DFT results

Within HSE06+D3, ordered Sn0.2Si0.8 in Pnma is found to have an E_form of 0.1 eV/atom.
Within r2SCAN+rVV10, As1 Cl1 Sr2 in R-3m is found to have an E_form of -2.0 eV/atom.
Li5 N3 Ti1 in Imm2 was studied in r2SCAN+D4, where its E_form equals -1.0 eV/atom.
Cr1 K1 S1 in P4/nmm was studied in r2SCAN, where its E_form equals -0.8 eV/atom.
Within r2SCAN, As1 Cs1 O6 W1 in P4_122 is found to have an E_form of -2.0 eV/atom.
Within r2SCAN, γ-GeSi2N4 is found to have an E_form of -0.8 eV/atom.
Ca1 Sn1 Zn1 in P6_3mc was studied in r2SCAN, where its E_form equals -0.6 eV/atom.
Cl2 F5 K3 in P-3m1 was studied in HSE06, where its E_form equals -1.9 eV/atom.
Within r2SCAN+rVV10, F2 La3 Si3 in Amm2 is found to have an E_form of -2.0 eV/atom.
Within r2SCAN, LiBi(CO3)2 in Pmn21 is found to have an E_form of -1.5 eV/atom.
Within r2SCAN+D4, F6 Hg2 Sb1 in C2/m is found to have an E_form of -2.0 eV/atom.
Ba2 F6 Mg1 in Fm-3m was studied in r2SCAN, where its E_form equals -4.0 eV/atom.
Within r2SCAN+rVV10, Ba1 Pb1 Se4 Sr2 in Pmmm is found to have an E_form of -1.9 eV/atom.
C4 Ru1 Sc3 in Immm was studied in r2SCANh, where its E_form equals -0.6 eV/atom.
Within r2SCAN, chalcopyrite MgSiN2 is found to have an E_form of -1.3 eV/atom.
zinc-blende MgS was studied in r2SCAN+rVV10, where its E_form equals -1.6 eV/atom. In experiments on MgS (Fm-3m), the formation enthalpy is -1.793 eV/atom (298.15 K).